{"formula": "AlF(ads) on Rh(100)", "case": "supercell area of 1.16 nm²", "xc": "harmonic free energies on rev-vdW-DF2", "remark": "not checked against measurements; rough, and ignores reactions; a lower bound, as no denser layer was counted", "steady coverage at thermodynamic equilibrium under 10 Pa AlF at 200 °C [per nm²]": 13.8, "steady coverage at thermodynamic equilibrium under 10 Pa AlF at 300 °C [per nm²]": 13.8, "steady coverage at thermodynamic equilibrium under 10 Pa AlF at 400 °C [per nm²]": 13.8}
{"formula": "SiO2", "case": "Si primary knock-on atom (PKA), α-quartz phase, primary knock-on atom with 4 bonds to O, 180 atoms, T = 0 K, initial velocity along [0.27 -1 0.73 -0.64] at 49° to one of its bond vectors, aimed 1.2 Å off the O atom 3.3 Å ahead", "xc": "r²SCAN molecular dynamics", "max. KE of any other atom (E_PKA = 32.6 eV) [eV]": 2.5, "max. KE of any other atom (E_PKA = 35.7 eV) [eV]": 2.1, "max. KE of any other atom (E_PKA = 42.8 eV) [eV]": 3.1, "max. KE of any other atom (E_PKA = 51.4 eV) [eV]": 4.1, "max. KE of any other atom (E_PKA = 56.3 eV) [eV]": 3.8, "max. KE of any other atom (E_PKA = 61.6 eV) [eV]": 4.2}
{"formula": "rhombohedral AlF3", "case": "Mn in an interstitial position", "xc": "HSE06", "remark": "the guest may have taken a host atom's site", "shortest Mn–F bond length, q = +4 [Å]": 1.76, "shortest Mn–F bond length, q = +3 [Å]": 1.78, "shortest Mn–F bond length, q = -1 [Å]": 1.96}
{"formula": "β-Si3N4", "case": "C–Hf complex (C_Si–Hf_Si), charge +1, spin 1/2, about C1 symmetry, nucleus: N with 2 Si at 1.70 to 1.71 Å and 1 Hf at 1.99 Å, 2.67 Å from the atom with the most spin", "xc": "r²SCAN on HSE06 geometries", "net unpaired spin inside the atomic Voronoi polyhedron [electrons]": 0.126}
{"formula": "Si2H6 adsorbed on the Mo(321) surface precovered with 6.3 × 10^14 Br atoms/cm²", "case": "supercell area of 1.11 nm²", "xc": "r²SCAN+rVV10//rev-vdW-DF2", "remark": "the same calculation in rev-vdW-DF2 missed its lab check on clean surfaces; an adsorbed state may be short-lived; it may split as it lands", "Ead (negative = bound) [eV]": -1.42, "adsorption energy penalty vs. the clean surface (positive = weaker binding) [eV]": 1.75}
{"formula": "reaction Ru(acac)2(CO)2* → Ru(acac)2(CO)* + CO* on Ru(0001) precovered with 4.4 C2H5 per nm²", "case": "1.59 nm² cell, acac: acetylacetonate", "xc": "harmonic transition-state theory on rev-vdW-DF2", "remark": "this method missed its lab check on clean surfaces' barriers; the layer rearranges into a higher form than its reference, and a lower one may exist; the search may have missed a lower arrangement of the layer; any barrier to entering the layer is left out; may be too fast, as any rise to the separated fragments isn't counted", "log10 of the reactive uptake coefficient at 300 °C, excluding site blocking by the layer": -0.8}
{"formula": "alpha-Al2O3", "case": "Y–vacancy complex (Y_Al–V_Al), charge 0, spin 1/2, about C1 symmetry, nucleus: Al with 6 O at 1.82 to 2.00 Å, 1.87 Å from the atom with the most spin", "xc": "r²SCAN on HSE06 geometries", "remark": "a lower, rearranged state exists; the isotropic part lacks core polarization", "²⁷Al Fermi contact coupling A_iso [MHz]": -22.5, "b(²⁷Al) = (A∥ − A_iso)/2 [MHz]": 1.01}
{"formula": "TiN(111), with a full layer of NH in the places of the next N", "case": "reaction N-TiF3* + NH3 → N-TiF2(NH2)* + HF (co-reactant's ligand exchange; following N-H* + TiF4 → N-TiF3* + HF; the grafted Ti is bonded to one N of the surface), 0.93 nm² cell", "xc": "r²SCAN+rVV10", "remark": "this method missed its lab check on barriers", "energy barrier measured from the adsorbed state [eV]": 1.32, "ΔETS with reactants at infinite separation as reference [eV]": 0.76, "ΔE‡_rev (adsorbed products) [eV]": 0.14, "ΔE‡_overall, largest rise from any state to a subsequent one, desorption step included [eV]": 1.87}
{"formula": "HfB2", "sg": "P6/mmm", "case": "bound C–vacancy pair, with the vacancy on the Hf site,, C coordination: 3 B, host B off-site", "xc": "RPBE on rescaled r²SCAN geometries", "remark": "not checked against measurements", "Eb of interstitial C to the vacancy (no ZPE, Eb > 0 for attraction) [eV]": 1.09, "vacancy trap binding energy for the carbon interstitial (attraction positive, r2SCAN ZPVE included) [eV]": 1.14}
{"formula": "migration of the O atom from a deeper site toward the Al-terminated (100) surface of NiAl", "case": "1.5 O atoms/nm², from the lowest-energy site at a depth of 2.15–4.3 Å to the lowest-energy site within 2.15 Å below the surface", "xc": "r²SCAN+rVV10 + harmonic transition-state theory on rescaled rev-vdW-DF2 geometries and vibrations", "remark": "not checked against measurements", "log₁₀[k(200 °C)/s⁻¹]": 12.2, "log₁₀[k(300 °C)/s⁻¹]": 12.3, "log₁₀[k(400 °C)/s⁻¹]": 12.5}
{"formula": "amorphous 1:3:6 indium-gallium-zinc oxide", "case": "O atom (bonded to 1 In, 1 Ga and 1 Zn at 1.85 to 2.13 Å), quenched sample no. 7, free of defects", "xc": "LAK on r²SCAN geometries", "remark": "such values missed their lab check; a learned potential made the glass", "¹⁷O quadrupolar coupling constant C_Q [MHz]": 3.03}
{"formula": "baddeleyite (ZrO2)", "case": "Ir substituting for Zr, charge 0, spin 1/2, about C1 symmetry, nucleus: Zr with 7 O at 2.05 to 2.26 Å, 3.2 Å from the atom with the most spin", "xc": "DD-PBE0 on HSE06 geometries", "net unpaired spin inside the atomic Voronoi polyhedron [electrons]": 0.002}
{"formula": "rutile GeO2", "sg": "P42/mnm", "case": "Ir substituting for Ge, charge +1, spin 1, about D2h symmetry, nucleus: O with 2 Ge at 1.91 Å and 1 Ir at 1.92 Å, 1.92 Å from the atom with the most spin, mean of 2 alike", "xc": "r²SCAN on HSE06 geometries", "remark": "in a test radical the isotropic part was over 25% off the all-electron value", "a_iso(¹⁷O) [MHz]": -7.61, "¹⁷O anisotropic hfi parameter (A∥ − a)/2 [MHz]": -8.00}
{"formula": "gas-phase oxidative addition NbHCp2 + CH3OH → NbH2(CH3O)Cp2", "xc": "ωB97X-D3(BJ)", "remark": "the path may end in a higher isomer of the product", "Hirshfeld charge at the Nb center of the product [e]": 0.56}
{"formula": "amorphous In-Zn oxide (In:Zn = 2:1)", "case": "O atom (bonded to 2 In and 1 Zn at 1.98 to 2.15 Å), defect-free, quenched sample 4", "xc": "LAK on r²SCAN geometries", "remark": "such values missed their lab check; a learned potential made the glass", "¹⁷O quadrupolar coupling constant C_Q [MHz]": 3.63}
{"formula": "W", "sg": "Pm-3n", "case": "migration of the Li interstitial", "xc": "optB86b-vdW on r²SCAN geometries", "remark": "not checked against measurements", "transition-state solution energy of Li, highest saddle, vs. elemental bulk Li [eV]": 5.47}
{"formula": "wurtzite GaN", "sg": "P63mc", "case": "Be on Ga's site next to Mg on Ga's site, net spin 1 μB at charge -1 and 0 μB at charge -2", "xc": "r2SCAN", "remark": "the pair isn't bound at some charges; from an extrapolated curve; such barriers missed their lab check, and real ones can be far lower", "Marcus electron-capture barrier, q = -1 [eV]": 2.47, "classical hole-capture energy barrier from the crossing of the configuration-coordinate curves, initial charge -2 [eV]": 0.15, "Marcus barrier height for hole trapping at the defect with charge -2 [eV]": 0.09}
{"formula": "ZrC", "sg": "Fm-3m", "case": "F in an interstitial position, preferred site, F from HF with H2 evolution", "xc": "PBEsol on rescaled r²SCAN geometries", "remark": "not checked against measurements", "heat of solution without zero-point correction [eV]": 2.15, "dissolution energy with r2SCAN zero-point correction [eV]": 2.09}
{"formula": "gas-phase ligand exchange Nb((CH3)3CN)(N(CH3)2)3 + Al(CH3)2Cl → Nb((CH3)3CN)(N(CH3)2)2Cl + Al(N(CH3)2)(CH3)2", "xc": "ωB97X-D3(BJ)", "first reactant's reacting Nb–N bond length [Å]": 2.00, "MBO(Nb–N) for the reacting bond in the first reactant": 0.85, "Hirshfeld partial charge on the Nb atom of the first reactant [e]": 0.78, "internuclear distance of the reacting Al–Cl bond in the second reactant [Å]": 2.11, "Mayer bond order of the second reactant's reacting aluminum–chlorine bond": 1.14, "Hirshfeld partial charge on the Al atom of the second reactant [e]": 0.58}
{"formula": "InGaZnO4 (R3m) with Ce on 11.1% of the Zn sites (1.4×10²¹ cm⁻³)", "case": "crystal with Ga and Zn in separate layers, periodic array of neutral dopants, at the undoped r2SCAN lattice, no spin-orbit coupling", "xc": "LAK on r²SCAN geometries", "remark": "the same calculation in HSE06 missed its lab check", "electron optical effective mass [m_0]": 0.479, "unscreened Drude plasma energy [eV]": 1.98}
{"formula": "clean InP(110)", "case": "etch step CHF3(g) → CHF2 (on 1 P) + F (on 1 In) (CHF3 breaking its C-F bond), 1.47 nm² supercell", "xc": "r²SCAN+rVV10", "zero-point vibrational energy correction to the barrier from the adsorbed state [eV]": -0.05, "ZPE correction to ETS (referenced to separated reactants) [eV]": -0.04, "ZPE correction to E_ads before reaction [eV]": 0.01, "change in zero-point energy from the separated reactants to the product [eV]": -0.02}
{"formula": "ferroelectric orthorhombic HfO2", "case": "W substituting for Hf, M_tot = 0 μ_B at q = +2, M_tot = 1 μ_B at q = +1", "xc": "HISS", "remark": "such values missed their lab check", "emission FWHM at 0 K for electron capture in charge state +2 [eV]": 0.55, "luminescence band width at 0 K for capture of a hole by the defect with charge +1 [eV]": 0.53}
{"formula": "amorphous-phase GeSe", "case": "reaction Ge-Se + NH3 → Ge-NH2 + H-Se of one molecule with one Ge-Se bond, single 2.43 Å Ge-Se bond singled out for a low TS, attacked Ge center bearing 2 Se and 2 Ge, outgoing Se attached to 2 Ge with its other bond 94° from the one that breaks", "xc": "r²SCAN on r²SCAN+rVV10 geometries", "remark": "the same calculation in r2SCAN+rVV10 missed its lab check on reaction energies; a learned potential made the glass; other bonds change too", "reaction energy relative to the gas-phase molecule and the pristine glass (negative = exothermic) [eV]": 0.68}
{"formula": "a-Ga-Zn-O (cation ratio Ga:Zn = 1:2)", "case": "Ga atom (bonded to 4 O at 1.81 to 1.89 Å) (the lower in coupling of 2 such), quenched sample no. 4, free of defects", "xc": "r²SCAN with semicore states", "remark": "such values missed their lab check; a learned potential made the glass", "NQCC C_Q for Ga-71 [MHz]": -13.5}
{"formula": "zinc-blende GaAs", "sg": "F-43m", "case": "C on As's site next to a vacancy of As, charge -1, spin 1/2, about C1 symmetry, nucleus: Ga with 3 As at 2.50 to 2.65 Å and 1 Ga at 2.84 Å, 3.51 Å from the atom with the most spin", "xc": "PBEsol on HSE06 geometries", "remark": "this charge is never the stable one", "net unpaired spin inside the atomic Voronoi polyhedron [electrons]": 0.046}
{"formula": "aqueous H2O2/HCl oxidation of the edge Si(OH)F-Si bond on an H-terminated Si10 cage representing Si(100)", "case": "multi-step oxidation pathway, 3 extra explicit waters, 1 mol L⁻¹ pre-associated etchant", "xc": "LC-ωPBE-D3(BJ)/SMD//B3LYP-D4", "remark": "this method missed its lab check", "G_rel of the reactant complex (RC) at 25 °C, with the infinitely separated reactants set to zero [kJ/mol]": 13.6, "ΔG of the adduct intermediate with respect to the separate reactants at 25 °C [kJ/mol]": 54.9, "free energy of the second transition state (formation of the Si-O bond, cleavage of the Si-Si and O-O bonds and 2 hydrogen transfers) with respect to the isolated reactants at 25 °C [kJ/mol]": 86.7, "ΔG(separated reactants → product complex) at 25 °C [kJ/mol]": -509.4}
{"formula": "gaseous Sn(OH)(dmap)", "case": "name: (1-dimethylamino-2-propoxo)(hydroxo)tin", "xc": "G0W0@ωB97X-D3(BJ)//ωB97X-D3(BJ)", "remark": "not checked against measurements", "vertical ionization energy from occupied level 20 (counted from the HOMO, degenerate levels as one) [eV]": 23.7, "vertical ionization energy from occupied level 21 (counted from the HOMO, degenerate levels as one) [eV]": 24.1, "vertical ionization energy from occupied level 22 (counted from the HOMO, degenerate levels as one) [eV]": 28.9, "vertical ionization energy from occupied level 23 (counted from the HOMO, degenerate levels as one) [eV]": 28.9, "vertical ionization energy from occupied level 24 (counted from the HOMO, degenerate levels as one) [eV]": 29.8}
{"formula": "3-atom Bi cluster on θ-TaN(0001) with a full layer of NH in the sites of the next N", "case": "energetically preferred 3D or upright adsorption geometry", "xc": "PBEsol", "remark": "an idealized termination", "minimum Bi-Bi interatomic distance in the cluster [Å]": 2.88, "shortest adsorbate–H(surface) distance [Å]": 2.85, "net atomic charge summed over the cluster, Bader method [e]": -0.13, "ms of the cluster (Hirshfeld, net) [Bohr magnetons]": 1.0, "E_adh, frozen free-cluster reference (positive = bound) [eV]": 0.35}
{"formula": "tetragonal MoSi2(110)/bcc Ta(110) coincidence interface with Cu substituting for Mo", "case": "one impurity atom per 1.06 nm², near-coincidence match of 3:7 surface cells, in-plane rotation 24.7°, misfit accommodated by straining the tantalum 1.4% and -3.1%", "xc": "r2SCAN", "remark": "not checked against measurements; an idealized interface, with no sites tried inside the Ta; the conductor would break within itself first", "E_seg^FS from substitutional bulk MoSi2 to the Ta fracture surface (negative = favorable) [eV]": -1.89}
{"formula": "IrO2", "sg": "P42/mnm", "case": "Ti diffusing by the vacancy mechanism, substitutional on the Ir site, paired with V_Ir", "xc": "optB86b-vdW on r²SCAN geometries", "remark": "the same calculation in r2SCAN missed its lab check; a lower path may be missing", "Q at fixed vacancy concentration [eV]": 4.45}
{"formula": "diamond cubic Si", "sg": "Fd-3m", "case": "Ga on Si's site next to Te on Si's site, charge 0, spin 1/2, about C3v symmetry, nucleus: Ga with 3 Si at 2.37 Å and 1 Te at 2.72 Å, part of the defect, 4.32 Å from the atom with the most spin", "xc": "HSE06", "remark": "the cell is far too small for this state; sensitive to the k-mesh; the isotropic part lacks core polarization", "⁶⁹Ga isotropic hyperfine coupling [MHz]": 18.4, "axial hyperfine coupling constant b of ⁶⁹Ga (with A∥ = a + 2b) [MHz]": 3.47}
{"formula": "MgO", "case": "Na–Ti complex (Na_Mg–Ti_Mg), charge -1, spin 1, about C2v symmetry, nucleus: O with 6 Mg at 2.10 to 2.11 Å, 4.69 Å from the atom with the most spin, mean of 4 alike", "xc": "r²SCAN on HSE06 geometries", "remark": "in a test radical the isotropic part was over 25% off the all-electron value", "a_iso(¹⁷O) [MHz]": -0.51, "¹⁷O anisotropic hfi parameter (A∥ − a)/2 [MHz]": -0.13}